Simulation summary

Formula & Space group & Functional & Electron effective mass [m_e] \\
\hline
orthorhombic CsNa$_2$AuO$_2$ (cesium sodium gold oxide) & Pnnm, orthorhombic & r2SCAN meta-GGA & 0.61 \\